Simulation summary

r2SCAN+rVV10 run on La6As2TeS3 (C2/m) finished: CIE 1976 lightness = 51, CIE 1976 a* coordinate = -11, b* = -11, CIELAB chroma = 15